We ran HSE06 on the complex formed by N at the Se position and a Se-site vacancy in zinc-blende ZnSe (F-43m) (lowest-energy configuration for each charge state) (remark: not checked against measurements) and found that its relaxation volume (charge +1, Fermi level at the valence band top) is -9.2 Å³, its relaxation volume (charge +1, Fermi level at the conduction band bottom) is 2.3 Å³, its slope of the formation energy with tensile biaxial strain in the (001) plane (charge +1, Fermi level at the valence band top, minimum over orientations) is 7 meV/%, its slope of the formation energy with tensile biaxial strain in the (001) plane (charge +1, Fermi level at the valence band top, maximum over orientations) is 42 meV/%, its slope of the formation energy with tensile strain under uniaxial stress along [110] (charge +1, Fermi level at the valence band top, minimum over orientations) is -12 meV/% and its slope of the formation energy with tensile strain under uniaxial stress along [110] (charge +1, Fermi level at the valence band top, maximum over orientations) is 22 meV/%. When the complex formed by Ga at the Sn position and Sb at the Sn position in cassiterite (tin(IV) oxide) (lowest-energy configuration for each charge state) is calculated with r²SCAN (remark: not checked against measurements), the relaxation volume (charge 0) is -7.5 Å³, the slope of the formation energy with tensile biaxial strain in the (001) plane (charge 0) is 87 meV/% and the slope of the formation energy with tensile strain under uniaxial stress along [100] (charge 0) is 17 meV/%. We ran DD-r2SCAN on the complex formed by substitutional N and substitutional N in diamond-cubic germanium (Fd-3m) (lowest-energy configuration for each charge state) and found that its relaxation volume (charge 0) is -37.9 Å³, its slope of the formation energy with tensile biaxial strain in the (001) plane (charge 0) is 227 meV/%, its slope of the formation energy with tensile strain under uniaxial stress along [110] (charge 0, minimum over orientations) is 11 meV/% and its slope of the formation energy with tensile strain under uniaxial stress along [110] (charge 0, maximum over orientations) is 211 meV/%. When the complex formed by F at the O position and Ge at the Si position in alpha-quartz silicon(IV) oxide (lowest-energy configuration for each charge state) is calculated with r²SCAN (remark: not checked against measurements), the relaxation volume (charge -1, Fermi level at the valence band top) is 6.2 Å³, the relaxation volume (charge -1, Fermi level at the conduction band bottom) is -8.7 Å³, the slope of the formation energy with tensile biaxial strain in the (001) plane (charge -1, Fermi level at the valence band top) is -32 meV/%, the slope of the formation energy with tensile strain under uniaxial stress along [100] (charge -1, Fermi level at the valence band top, minimum over orientations) is -29 meV/% and the slope of the formation energy with tensile strain under uniaxial stress along [100] (charge -1, Fermi level at the valence band top, maximum over orientations) is 2 meV/%. We ran DD-r2SCAN on the complex formed by Ga at the Mg position and Ga at the Mg position in magnesium monoxide (MgO) (Fm-3m) (lowest-energy configuration for each charge state) (remark: the pair may not be bound; not checked against measurements) and found that its relaxation volume (charge +2, Fermi level at the valence band top) is -0.1 Å³, its relaxation volume (charge +2, Fermi level at the conduction band bottom) is 20.6 Å³, its slope of the formation energy with tensile biaxial strain in the (001) plane (charge +2, Fermi level at the valence band top, minimum over orientations) is -4 meV/%, its slope of the formation energy with tensile biaxial strain in the (001) plane (charge +2, Fermi level at the valence band top, maximum over orientations) is 4 meV/%, its slope of the formation energy with tensile strain under uniaxial stress along [110] (charge +2, Fermi level at the valence band top, minimum over orientations) is -6 meV/% and its slope of the formation energy with tensile strain under uniaxial stress along [110] (charge +2, Fermi level at the valence band top, maximum over orientations) is 2 meV/%. When B trapped at a vacancy of Ni in Ni2Si (Pnma) (the lowest of the inequivalent Ni sites, B next to 8 Ni, one Si atom moved from its own site to a site of Ni) is calculated with r²SCAN (remark: rough, from a coarse k-mesh), the relaxation volume is -2.5 Å³. When interstitial Mn in hafnon (hafnium(IV) silicate) (in the lowest-energy configuration along its migration path) is calculated with PBEsol (remark: not checked against measurements), the relaxation volume (charge +3, Fermi level at the valence band top) is 10.9 Å³ and the relaxation volume (charge +3, Fermi level at the conduction band bottom) is 21.9 Å³. We ran DD-r2SCAN on the complex formed by Mg at the Sc position and N at the O position in bixbyite scandium sesquioxide (lowest-energy configuration for each charge state) (remark: not checked against measurements) and found that its relaxation volume (charge +1, Fermi level at the valence band top) is 1.1 Å³ and its relaxation volume (charge +1, Fermi level at the conduction band bottom) is 2.4 Å³. We ran HSE06 on the complex formed by substitutional Zn and interstitial F in diamond cubic elemental silicon (lowest-energy configuration for each charge state) and found that its relaxation volume (charge 0) is 15.7 Å³, its slope of the formation energy with tensile biaxial strain in the (001) plane (charge 0, minimum over orientations) is -123 meV/%, its slope of the formation energy with tensile biaxial strain in the (001) plane (charge 0, maximum over orientations) is -116 meV/%, its slope of the formation energy with tensile strain under uniaxial stress along [110] (charge 0, minimum over orientations) is -110 meV/% and its slope of the formation energy with tensile strain under uniaxial stress along [110] (charge 0, maximum over orientations) is -5 meV/%. We ran r²SCAN on the complex formed by Sn at the Ga position and a Ga-site vacancy in wurtzite gallium mononitride (P6<sub>3</sub>mc) (lowest-energy configuration for each charge state) (remark: not checked against measurements) and found that its relaxation volume (charge -1, Fermi level at the valence band top) is 7.7 Å³, its relaxation volume (charge -1, Fermi level at the conduction band bottom) is 1.9 Å³, its slope of the formation energy with tensile biaxial strain in the (001) plane (charge -1, Fermi level at the valence band top) is -144 meV/%, its slope of the formation energy with tensile strain under uniaxial stress along [100] (charge -1, Fermi level at the valence band top, minimum over orientations) is -69 meV/% and its slope of the formation energy with tensile strain under uniaxial stress along [100] (charge -1, Fermi level at the valence band top, maximum over orientations) is -31 meV/%. When Sc on Al's site next to Zr on Al's site in wurtzite AlN (P63mc) (in its lowest form at each charge) is calculated with DD-r2SCAN (remark: not checked against measurements), the relaxation volume (charge 0) is 17.3 Å³, the slope of the formation energy with tensile biaxial strain in the (001) plane (charge 0) is -399 meV/%, the slope of the formation energy with tensile strain under uniaxial stress along [100] (charge 0, minimum over orientations) is -163 meV/% and the slope of the formation energy with tensile strain under uniaxial stress along [100] (charge 0, maximum over orientations) is -117 meV/%. When the complex formed by Cd at the Ga position and Cd at the Ga position in zinc-blende gallium monophosphide (F-43m) (lowest-energy configuration for each charge state) is calculated with r²SCAN (remark: not checked against measurements), the relaxation volume (charge -1, Fermi level at the valence band top) is 17.5 Å³, the relaxation volume (charge -1, Fermi level at the conduction band bottom) is 20.6 Å³, the slope of the formation energy with tensile biaxial strain in the (001) plane (charge -1, Fermi level at the valence band top, minimum over orientations) is -132 meV/%, the slope of the formation energy with tensile biaxial strain in the (001) plane (charge -1, Fermi level at the valence band top, maximum over orientations) is -67 meV/%, the slope of the formation energy with tensile strain under uniaxial stress along [110] (charge -1, Fermi level at the valence band top, minimum over orientations) is -75 meV/% and the slope of the formation energy with tensile strain under uniaxial stress along [110] (charge -1, Fermi level at the valence band top, maximum over orientations) is 10 meV/%. We ran DD-r2SCAN on the complex formed by Cl at the O position and Sr at the Zr position in m-zirconium(IV) oxide (lowest-energy configuration for each charge state) (remark: not checked against measurements) and found that its relaxation volume (charge -1, Fermi level at the valence band top) is 14.7 Å³, its relaxation volume (charge -1, Fermi level at the conduction band bottom) is 14.4 Å³, its slope of the formation energy with tensile biaxial strain in the (001) plane (charge -1, Fermi level at the valence band top) is -507 meV/% and its slope of the formation energy with tensile strain under uniaxial stress along [100] (charge -1, Fermi level at the valence band top) is -109 meV/%. We ran r²SCAN on the complex formed by interstitial C and a Li-site vacancy in Al<sub>3</sub>Li (Pm-3m) (remark: probably only metastable against splitting into two defects) and found that its relaxation volume (216-site supercell) is -0.1 Å³, its distance from the defect atom to the nearest Al atom is 1.98 Å, its distance from the C defect atom to the center of the vacant site is 1.99 Å and its Bader charge of the C defect atom is -3.11 e. When F on O's site next to La on Hf's site in monoclinic HfO2 (P21/c) (in its lowest form at each charge) is calculated with HSE06 (remark: not checked against measurements), the relaxation volume (charge +1, Fermi level at the valence band top) is 13.9 Å³ and the relaxation volume (charge +1, Fermi level at the conduction band bottom) is 13.9 Å³. We ran HSE06 on the complex formed by Mg at the Ca position and a Ca-site vacancy in fluorite calcium difluoride (in the lowest-energy configuration along its migration path) (remark: not checked against measurements) and found that its relaxation volume (charge -2, Fermi level at the valence band top) is 11.4 Å³ and its relaxation volume (charge -2, Fermi level at the conduction band bottom) is -13.0 Å³.